Calculated properties

[r²SCAN] AcNiIrInGa (#129), (112) facet (remark: on (112), C next to Ac and Ni, H to Ni): E_ads(dissociated CH4, adjacent fragments, r2SCAN) = 0.53 eV